Calculations on NiTeS [Pnma] with r2SCAN meta-GGA yield a shear modulus of 47 GPa and a Young modulus of 118 GPa.
With r2SCAN meta-GGA, we obtain for Ti10GeSi5 [I422] a shear modulus of 85 GPa and a Young modulus of 213 GPa.
Calculations on lithium calcium oxide (LiCaO) [P4/nmm] with r2SCAN meta-GGA yield a shear modulus of 39 GPa and a Young modulus of 96 GPa.
Calculations on platinum sulfide (Pt3S2) [R-3m] with r2SCAN+rVV10 yield a shear modulus of 32 GPa and a Young modulus of 75 GPa.
With r2SCAN meta-GGA, we obtain for Ra2SiO4 [Pnma] a shear modulus of 37 GPa and a Young modulus of 95 GPa.
With r2SCAN meta-GGA, we obtain for tantalum gold carbide (Ta2AuC) [P63/mmc] a shear modulus of 90 GPa and a Young modulus of 240 GPa.
Calculations on PtAu3 [I4/mmm] with r2SCAN meta-GGA yield a shear modulus of 30 GPa and a Young modulus of 85 GPa.
Calculations on technetium osmium carbide (Tc2Os7C) [P-6m2] with r2SCAN meta-GGA yield a shear modulus of 259 GPa and a Young modulus of 642 GPa.